r2SCAN+rVV10 run on Ta₂MoGa (space group P4/mmm, tetragonal), Al on the Ga site, site fraction 1/8 finished: density of states within about 0.4 eV of the Fermi energy = 0.528 states/eV per atom
AM05 run on LaCoZn (space group P31m, trigonal) finished: density of states within about 0.4 eV of the Fermi energy = 0.821 states/eV per atom
r2SCAN+SOC run on YScAgCu (space group P4mm), neutral Sc vacancy, 32-atom cell finished: density of states within about 0.4 eV of the Fermi energy = 0.728 states/eV per atom
rev-vdW-DF2 run on Nb2W2S5Se3 (space group Pm), P substituting for Se (site 1 of 3), 1 in 6 finished: density of states within about 0.4 eV of the Fermi energy = 0.531 states/eV per atom
HSE06 hybrid DFT run on ScAgZn₂ (space group F4̄3m, cubic), Pd on the Ag site, site fraction 1/8 finished: density of states within about 0.4 eV of the Fermi energy = 0.370 states/eV per atom
DFT (PBEsol) run on monoclinic Nb₆C₅ (space group C2/m, monoclinic), Cd on the Nb site (site 2 of 2), site fraction 1/18 finished: density of states within about 0.4 eV of the Fermi energy = 0.309 states/eV per atom
r2SCAN+D3(BJ) run on AlB2-type NbB2 (space group P6/mmm) finished: density of states within about 0.4 eV of the Fermi energy = 0.323 states/eV per atom
DFT (PBEsol) run on MgY2Pd3Al4 (space group P-4m2), neutral Kr interstitial, 30-atom cell finished: density of states within about 0.4 eV of the Fermi energy = 0.506 states/eV per atom
r2SCAN meta-GGA run on Ba₅Bi₃O (space group Fmmm, orthorhombic) finished: density of states within about 0.4 eV of the Fermi energy = 0.251 states/eV per atom
HSEsol run on TiAu₄Zn₃ (space group P4/mmm, tetragonal), neutral Au-on-Ti antisite defect, 32-atom supercell finished: density of states within about 0.4 eV of the Fermi energy = 0.368 states/eV per atom
optB86b-vdW run on NbMoSeTe₃ (space group P3m1, trigonal) finished: density of states within about 0.4 eV of the Fermi energy = 0.565 states/eV per atom
HSE06 hybrid DFT run on HfV₈Mo₃ (space group P3m1, trigonal) finished: density of states within about 0.4 eV of the Fermi energy = 0.469 states/eV per atom
HSE12s run on Sr₂TiRuO₆ (space group P4/mmm, tetragonal) (remark: doubtful: a missing or small moment may come from starting with too little spin, or none) finished: density of states within about 0.4 eV of the Fermi energy = 0.179 states/eV per atom
r2SCAN meta-GGA run on Sc₂AsSe (space group P4/mmm, tetragonal), neutral Se-on-Sc antisite defect (next to 4 As and 2 Se), 32-atom supercell finished: density of states within about 0.4 eV of the Fermi energy = 0.422 states/eV per atom
DFT (PBEsol) run on Hf₂Ni₃Cu₄ (space group C2/m, monoclinic), Zr on the Hf site, site fraction 1/8 finished: density of states within about 0.4 eV of the Fermi energy = 0.537 states/eV per atom
HSE06 hybrid DFT run on Au₅In₃ (space group Cmcm, orthorhombic), Sn on the In site (7-fold site), site fraction 1/12 finished: density of states within about 0.4 eV of the Fermi energy = 0.267 states/eV per atom